LaIrO4 (P2_1/c, monoclinic), rhodium substitutional on iridium (RhIr), 1 out of 4; HSE06 (remark: doubtful: the cells may be in different spin or electronic states, so their differences needn't come from the stated change); density of states within about 0.4 eV of the Fermi level 0.035 states/eV per atom
Ir4NiPd4 (Imm2, orthorhombic); LDA; density of states within about 0.4 eV of the Fermi level 1.467 states/eV per atom
SrScAg2 (P4/mmm); r2SCAN; density of states within about 0.4 eV of the Fermi level 0.768 states/eV per atom
La2Au4ZnGa3 (C222, orthorhombic), zirconium substitutional on lanthanum (ZrLa), 1 out of 6; r2SCAN+SOC; density of states within about 0.4 eV of the Fermi level 0.508 states/eV per atom